Gallium-site indium in V₃Ga₂C (P4₁32) (1 in 8) was studied in PBEsol, where its theoretical occupied-unoccupied gap equals 0.000 eV. Within HSEsol, La₅Y₃Bi₄As₂Te₂ (Cm) is found to have a D(E) averaged from about 0.4 eV below to about 0.4 eV above EF of 0.285 states/eV per atom. Copper-site cadmium in Mg₃Y₃PdCuGa (P6̄) (16.7% Cd) was studied in r2SCAN-L, where its D(E) averaged from about 0.4 eV below to about 0.4 eV above EF equals 0.709 states/eV per atom. Within r2SCAN+SOC, tin-site antimony in L12 Pt₃Sn (1 in 8) is found to have a substitution energy of 1.01 eV. The (101) surface of MgTi (P4/nmm) (8.2 Å film) was studied in r2SCAN+rVV10, where its WF equals 3.66 eV. Within HSE06, AuCu₃ (Pmmm) is found to have a D(E) averaged from about 0.2 eV below to about 0.2 eV above EF of 0.229 states/eV per atom and a mean Fermi velocity ⟨vF⟩ of 11.81 10⁵ m/s. Sulfur-site selenium (3-fold site) in AgAuS₂ (P2₁/c) (3.12% Se) was studied in r2SCAN, where its theoretical largest gap near EF equals 0.291 eV and its theoretical occupied-unoccupied gap equals 0.291 eV. Within PBEsol, the (100) ordered Hg₀.₇₅Zn₀.₂₅Te surface (I4̄2m) (6.4 Å film) (remark: doubtful: the cells may differ in a second way, such as a distortion that only some of them made, so their differences needn't come from the stated change) is found to have a VBM depth below vacuum of 5.34 eV. Within PBEsol, AuCuIn (I4mm) is found to have a compression modulus of 116 GPa. Within LDA, Au₄Zn₃In (P4/mmm) is found to have a D(E) averaged from about 0.4 eV below to about 0.4 eV above EF of 0.246 states/eV per atom. Pd₇In (I4/mmm) was studied in vdW-DF-cx, where its D(E) averaged from about 0.2 eV below to about 0.2 eV above EF equals 1.265 states/eV per atom. Within MACE-MPA-0 (machine-learned potential), HgSn3SbAs (P21/m) is found to have a lowest optical phonon frequency at Γ (imaginary shown as negative) of 12.42 cm^-1. ordered ScZr₁.₅Ti₀.₅NbC₄ (C2/m) was studied in PBEsol, where its E_form equals -0.76 eV/atom. Within PBEsol, In₂SiO₅ (P1̄) is found to have a theoretical largest gap near EF of 2.323 eV and a theoretical occupied-unoccupied gap of 2.323 eV. Tantalum-site antimony in LiNbO3-type LiTaO₃ (1 in 14) was studied in HSE06, where its length of lattice vector a equals 5.137 Å, its cell parameter along the c axis equals 13.76 Å, its average of the 6 shortest interatomic distances from the doping site equals 1.978 Å and its per-atom volume change ΔV/V0 equals -0.239 %. Within r2SCAN+rVV10, a neutral chlorine-site vacancy (site 2 of 2) in MoO₂Cl₂ (Cc) (30-atom cell) is found to have a mean radial displacement of the defect's first coordination shell (positive outward) of 0.289 Å and a maximum change in position of a host atom of 0.589 Å.